Task: estimate the BEEF-vdW on rev-vdW-DF2 geometries result for an ordered monolayer of the thiol C6HF5S (R-SH → RS* + ½ H2, R = pentafluorophenyl) on bare NiAl(110) (4.33 molecules per nm², 2 per cell) (remark: this kind of calculation missed its lab check; such changes were mostly too negative).
Answer: work function shift ΔΦ on coating 0.24 eV

Q: What does HISS give for a single F-for-O substitution in an amorphous oxide with cation composition In:Ga:Zn = 1:4:1 (site: O, original bonds: O–Ga 1.83 Å, O–Ga 1.87 Å, O–In 2.25 Å) (remark: a learned potential made the glass; not checked against measurements; one site in one model)?
A: The Fermi level, counted upwards from the conduction band minimum, at which the ion takes two electrons and parts into a neutral O vacancy and a distant ion (charge +1) is -0.24 eV.

Q: What does PBEsol give for Mn migration along the hcp Ru (11-22)[1-100] symmetric tilt GB (remark: the same calculation in r2SCAN missed its lab check)?
A: The E_a along [1-100], with any defect formation energy included is 4.34 eV, the E_a along [11-2-3], with any defect formation energy included is 3.65 eV, the activation energy in the easiest direction minus the bulk value is -1.61 eV and the activation energy of the triple product sδD_gb minus that of bulk diffusion (easiest direction) is -1.59 eV.

Task: estimate the DD-RSH-CAM result for a Ta interstitial defect (Taᵢ) in c-boron nitride (remark: a lower state may be missing; not converged with the cell's size; spin-orbit coupling matters here, and is left out; less sure for a partly filled d or f shell; the guest may have taken a host atom's site; this method missed its lab check).
Answer: (0/+1) defect level above the top of the valence band 4.04 eV, donor ionization energy (0/+1) 2.50 eV, acceptor ionization energy (-1/0) 5.87 eV and (-1/0) defect level below the bottom of the conduction band 0.67 eV